{"compound": "KAu2As", "space_group": "Cmcm", "method": "PBEsol", "atomic volume [Å3/atom]": 27.9}
{"compound": "AlAuS2", "space_group": "No. 84", "method": "PET-MAD-S 1.6 (machine-learned potential)", "atomic volume [Å3/atom]": 26.3}
{"compound": "Ru2SrO6", "space_group": "No. 193", "method": "MACE-MPA-0 (machine-learned potential)", "atomic volume [Å3/atom]": 14.7}
{"compound": "Ca3GeO5", "space_group": "No. 140", "method": "r2SCAN", "atomic volume [Å3/atom]": 12.8}